DFT results

formula & symmetry & system & functional & bulk modulus B [GPa] \\
\hline
InAsS$_{3}$Se & P1 & keeping the InPS$_{3}$Se lattice & DFT (r2SCAN) & 25 \\